Q: What does DFT-HSE06 give for VPbO2 (space group R-3m) (-2% uniaxial strain along [11-20])?
A: The magnetic moment is 0.48 Bohr magnetons per atom.

In experiments on unstrained BeTe (F-43m), the smallest direct gap is 4.2 eV.
Task: estimate the MVS result for BeTe (space group P42/mnm) (+2% uniaxial strain along [110]).
Answer: theoretical direct band gap 3.005 eV